Simulation summary

Task: estimate the r2SCAN+rVV10 and r2SCAN result for orthorhombic mercury cadmium sulfide HgCdS2 (Pmn21, no. 31).
Answer: frequency of the strongest IR mode 209 cm-1, IIR of the strongest band 412 km/mol, total IR intensity 1320 km/mol and maximum polar LO phonon wavenumber 297 cm-1

Task: estimate the r2SCAN+rVV10 and r2SCAN result for Na3InCl6 (P-31c).
Answer: frequency of the strongest IR mode 257 cm-1, IIR of the strongest band 248 km/mol, total IR intensity 1308 km/mol and maximum polar LO phonon wavenumber 294 cm-1

Q: What does r2SCAN+rVV10 and r2SCAN give for monoclinic tin sulfide Sn3S4 (C2/m, no. 12)?
A: The frequency of the strongest IR mode is 206 cm-1, the IIR of the strongest band is 1560 km/mol, the total IR intensity is 4951 km/mol and the maximum polar LO phonon wavenumber is 330 cm-1.

Q: What does r²SCAN give for hexagonal magnesium zinc nitride Mg8ZnN6 (P63/mcm, no. 193)?
A: The frequency of the strongest IR mode is 406 cm-1, the IIR of the strongest band is 4130 km/mol, the total IR intensity is 11874 km/mol and the maximum polar LO phonon wavenumber is 718 cm-1.

Task: estimate the r2SCAN and HSE06 result for tetragonal B2Cu2O6Sr (I-42m, no. 121).
Answer: frequency of the strongest IR mode 1332 cm-1, IIR of the strongest band 3524 km/mol, total IR intensity 7095 km/mol and maximum polar LO phonon wavenumber 1424 cm-1

Task: estimate the r2SCAN+rVV10 and r2SCAN result for Sr2ZnSbAs (Cmc21).
Answer: frequency of the strongest IR mode 153 cm-1, IIR of the strongest band 247 km/mol, total IR intensity 1146 km/mol and maximum polar LO phonon wavenumber 199 cm-1

Q: What does r2SCAN and HSE06 give for orthorhombic BaCuFO4P (P212121, no. 19)?
A: The frequency of the strongest IR mode is 1024 cm-1, the IIR of the strongest band is 792 km/mol, the total IR intensity is 4690 km/mol and the maximum polar LO phonon wavenumber is 1143 cm-1.

Q: What does r2SCAN+rVV10 and r2SCAN give for triclinic C5H8LiNO4 (P1, no. 1)?
A: The frequency of the strongest IR mode is 2949 cm-1, the IIR of the strongest band is 1145 km/mol, the total IR intensity is 9532 km/mol and the maximum polar LO phonon wavenumber is 3240 cm-1.

Task: estimate the r²SCAN result for Al2AsP (I-42d).
Answer: frequency of the strongest IR mode 426 cm-1, IIR of the strongest band 746 km/mol, total IR intensity 1753 km/mol and maximum polar LO phonon wavenumber 468 cm-1

Q: What does r2SCAN+rVV10 and r2SCAN give for monoclinic magnesium mercury telluride MgHg2Te3 (Cc, no. 9)?
A: The frequency of the strongest IR mode is 248 cm-1, the IIR of the strongest band is 211 km/mol, the total IR intensity is 1108 km/mol and the maximum polar LO phonon wavenumber is 263 cm-1.

Task: estimate the r²SCAN result for monoclinic B6Ba3F2O11 (P21, no. 4).
Answer: frequency of the strongest IR mode 934 cm-1, IIR of the strongest band 1437 km/mol, total IR intensity 17935 km/mol and maximum polar LO phonon wavenumber 1411 cm-1

Task: estimate the r²SCAN result for tetragonal CuFSrTe (P4/nmm, no. 129).
Answer: frequency of the strongest IR mode 266 cm-1, IIR of the strongest band 361 km/mol, total IR intensity 933 km/mol and maximum polar LO phonon wavenumber 353 cm-1

Task: estimate the r2SCAN+rVV10 and r2SCAN result for rhombohedral P2Se6Zr (R3, no. 146).
Answer: frequency of the strongest IR mode 435 cm-1, IIR of the strongest band 1123 km/mol, total IR intensity 2728 km/mol and maximum polar LO phonon wavenumber 498 cm-1

Q: What does r2SCAN+U and HSE06 give for orthorhombic MnO8Sb2V (Cmmm, no. 65)?
A: The frequency of the strongest IR mode is 492 cm-1, the IIR of the strongest band is 3922 km/mol, the total IR intensity is 9886 km/mol and the maximum polar LO phonon wavenumber is 802 cm-1.

Q: What does r²SCAN give for LiYS2 (R-3m)?
A: The frequency of the strongest IR mode is 198 cm-1, the IIR of the strongest band is 1482 km/mol, the total IR intensity is 2337 km/mol and the maximum polar LO phonon wavenumber is 361 cm-1.

Task: estimate the r²SCAN result for stannite CuGaS4Zn2.
Answer: frequency of the strongest IR mode 283 cm-1, IIR of the strongest band 754 km/mol, total IR intensity 2003 km/mol and maximum polar LO phonon wavenumber 379 cm-1

Q: What does r2SCAN and PBEsol+U give for orthorhombic BiClMnS2 (Pnma, no. 62)?
A: The frequency of the strongest IR mode is 125 cm-1, the IIR of the strongest band is 795 km/mol, the total IR intensity is 2265 km/mol and the maximum polar LO phonon wavenumber is 319 cm-1.

Task: estimate the r²SCAN result for orthorhombic terbium selenide Tb2Se3 (Pnma, no. 62).
Answer: frequency of the strongest IR mode 154 cm-1, IIR of the strongest band 348 km/mol, total IR intensity 1359 km/mol and maximum polar LO phonon wavenumber 211 cm-1

Q: What does r²SCAN give for RbNaTiO3 (C2/c)?
A: The frequency of the strongest IR mode is 355 cm-1, the IIR of the strongest band is 1433 km/mol, the total IR intensity is 3842 km/mol and the maximum polar LO phonon wavenumber is 863 cm-1.

Task: estimate the r²SCAN result for monoclinic zinc titanium niobium oxide ZnTiNb2O8 (P2, no. 3).
Answer: frequency of the strongest IR mode 526 cm-1, IIR of the strongest band 2940 km/mol, total IR intensity 21740 km/mol and maximum polar LO phonon wavenumber 850 cm-1

Task: estimate the r²SCAN result for trigonal zinc tantalum oxide ZnTa2O6 (P321, no. 150).
Answer: frequency of the strongest IR mode 174 cm-1, IIR of the strongest band 2775 km/mol, total IR intensity 13657 km/mol and maximum polar LO phonon wavenumber 842 cm-1

Task: estimate the r2SCAN and HSE06 result for orthorhombic LaO3Yb (Pnma, no. 62).
Answer: frequency of the strongest IR mode 226 cm-1, IIR of the strongest band 709 km/mol, total IR intensity 4535 km/mol and maximum polar LO phonon wavenumber 612 cm-1

Q: What does r²SCAN give for trigonal Ba3N4O9Si6 (P3, no. 143)?
A: The frequency of the strongest IR mode is 878 cm-1, the IIR of the strongest band is 5093 km/mol, the total IR intensity is 18000 km/mol and the maximum polar LO phonon wavenumber is 1105 cm-1.

Task: estimate the r2SCAN+U and HSE06 result for monoclinic hafnium vanadium oxide HfVO4 (C2/m, no. 12).
Answer: frequency of the strongest IR mode 410 cm-1, IIR of the strongest band 1656 km/mol, total IR intensity 7786 km/mol and maximum polar LO phonon wavenumber 1029 cm-1

Task: estimate the r2SCAN+U and HSE06 result for ScVO3 (Pnma).
Answer: frequency of the strongest IR mode 416 cm-1, IIR of the strongest band 839 km/mol, total IR intensity 5471 km/mol and maximum polar LO phonon wavenumber 780 cm-1

Q: What does r²SCAN give for orthorhombic O6P2Pt (Pmna, no. 53)?
A: The frequency of the strongest IR mode is 1022 cm-1, the IIR of the strongest band is 2601 km/mol, the total IR intensity is 7159 km/mol and the maximum polar LO phonon wavenumber is 1285 cm-1.

Task: estimate the r²SCAN result for high-temperature clinoenstatite (MgO3Si) (C2/c, no. 15).
Answer: frequency of the strongest IR mode 939 cm-1, IIR of the strongest band 516 km/mol, total IR intensity 3393 km/mol and maximum polar LO phonon wavenumber 1147 cm-1

Task: estimate the r2SCAN+rVV10 and r2SCAN result for K2GeSe3 (P-1).
Answer: frequency of the strongest IR mode 316 cm-1, IIR of the strongest band 171 km/mol, total IR intensity 803 km/mol and maximum polar LO phonon wavenumber 334 cm-1

Task: estimate the r2SCAN+rVV10 and r2SCAN result for monoclinic GeO6Pd2 (C2/m, no. 12).
Answer: frequency of the strongest IR mode 564 cm-1, IIR of the strongest band 1449 km/mol, total IR intensity 5794 km/mol and maximum polar LO phonon wavenumber 664 cm-1

Q: What does r2SCAN+rVV10 and r2SCAN give for monoclinic AgP3Se6 (C2, no. 5)?
A: The frequency of the strongest IR mode is 223 cm-1, the IIR of the strongest band is 900 km/mol, the total IR intensity is 4558 km/mol and the maximum polar LO phonon wavenumber is 495 cm-1.

Task: estimate the r2SCAN+rVV10 and HSE06 result for β-ReCl4 (P2/c).
Answer: frequency of the strongest IR mode 371 cm-1, IIR of the strongest band 191 km/mol, total IR intensity 684 km/mol and maximum polar LO phonon wavenumber 395 cm-1

Q: What does r2SCAN+U and HSE06 give for monoclinic LiMoO7P2 (P21, no. 4)?
A: The frequency of the strongest IR mode is 1067 cm-1, the IIR of the strongest band is 1488 km/mol, the total IR intensity is 8892 km/mol and the maximum polar LO phonon wavenumber is 1249 cm-1.